DFT (PBEsol) run on BiGaTe₂ in #166, phosphorus at the tellurium position, 1 in 14 (remark: doubtful) finished: substitution energy = 0.44 eV